1. InAl5 (C2/m, no. 12), (010)-oriented surface, 4.5 Å film: DFT (LDA) work function 4.39 eV
2. PbF4 (I4/mmm), sheet, 3 layers: PBE+D3(BJ) energy of cleavage 0.28 J/m^2
3. BeZnO2 (P3m1, no. 156), (11-20)-oriented surface, 5.9 Å film: DFT (PBE) valence band maximum below the vacuum level 6.14 eV
4. TiNiSi2 (Pmmn), (001) surface, 14.5 Å film: DFT (PBEsol) work function 3.62 eV
5. TlSe-type TlInS2, (100)-oriented surface, 3.9 Å film: r2SCAN+rVV10 conduction band minimum below the vacuum level 4.09 eV
6. Ga4TeSe2S (P3m1, no. 156), Sb_Se (site 1 of 2), 1 in 8: PBEsol+D3(BJ) (remark: doubtful: it includes the strain energy of another functional's geometry) ΔE_sub 1.86 eV
7. Ga4AlP5 (I-4m2, no. 119): DFT (PBEsol) unit-cell parameter a 3.850 Å, c 27.20 Å, mass per unit volume 3.795 g cm⁻³, mean nearest-neighbour distance 2.356 Å, minimum interatomic distance 2.355 Å
8. delafossite CuInO2 (R-3m, no. 166), (11-20)-oriented surface, 10.1 Å film: DFT (r2SCAN) conduction band minimum below the vacuum level 4.02 eV